Crystal & Space group & System & Method & Rigid separation energy (at a rigid opening of 2.2 Å) [J/m²] & Rigid separation energy (rigidly separated, far apart) [J/m²] \\
\hline
cubic Cu & Fm-3m, no. 225 & (100) cleavage through a layer of substitutional Ta on Cu sites, 3.92 Ta per nm² or 1 per 4 primitive cells of the plane, neutral cell, cut between atomic planes 1.79 Å apart & DFT-r2SCAN & 3.557 & 3.944 \\